SevenNet-l3i5 (machine-learned potential) gives Sr2Mn2OSe2F2 in I4/mmm a min. optical phonon freq. at Γ (imag. as negative) of 55.52 cm-1. MACE-MPA-0 (machine-learned potential) predicts that Ca2PF in Pmmn has a min. optical phonon freq. at Γ (imag. as negative) of 90.91 cm-1. SevenNet-0 (machine-learned potential) predicts that Ti3Mo3Ge2Si in P-62m has a min. optical phonon freq. at Γ (imag. as negative) of 102.5 cm-1. PBEsol predicts that RhSi2 in Fm-3m has a min. optical phonon freq. at Γ (imag. as negative) of 275.3 cm-1 and an electron MFP at 300 K of 5.694 nm. PBEsol gives strontiofluorite (strontium difluoride) (+1.5% [001]/[110] shear strain) a min. optical phonon freq. at Γ (imag. as negative) of 210.1 cm-1, a κl,avg (300 K) of 7.904 W/m·K and an average κL at 300 K (isotopically pure) of 7.915 W/m·K. Measurements on unstrained SrF2 (Fm-3m) find a thermal conductivity of 0.1 W/(cm K). HSE06 predicts that GaAlB2P4 in Amm2 has a min. optical phonon freq. at Γ (imag. as negative) of 112.8 cm-1. r²SCAN predicts that Hg4Zn3Se2Te5 in R3m (+2.4% biaxial strain in the (11-20) plane) has a min. optical phonon freq. at Γ (imag. as negative) of 15.53 cm-1. PBEsol gives In3Ga2AsSb4 in R3m a min. optical phonon freq. at Γ (imag. as negative) of 26.17 cm-1, a κl,avg (300 K) of 8.376 W/m·K, a 300 K lattice thermal conductivity (LTC) transverse to the c axis of 9.270 W/m·K and an average κL at 300 K (isotopically pure) of 8.429 W/m·K. r²SCAN predicts that TiCuZnCd in Pmmm (with the lattice vectors of TiCuZnAl) has a min. optical phonon freq. at Γ (imag. as negative) of 111.2 cm-1. PET-MAD-S 1.6 (machine-learned potential) gives Lu2Zr2O7 in C2/m a min. optical phonon freq. at Γ (imag. as negative) of 55.44 cm-1. PET-OMat-S (machine-learned potential) predicts that In3Al2N4As in R3m ((10-10) biaxial strain, ε = -2%) has a min. optical phonon freq. at Γ (imag. as negative) of 40.31 cm-1. PET-MAD-S 1.6 (machine-learned potential) predicts that PbGe3Si in Imm2 (ε_[010] = +3%, uniaxial) has a min. optical phonon freq. at Γ (imag. as negative) of 33.17 cm-1.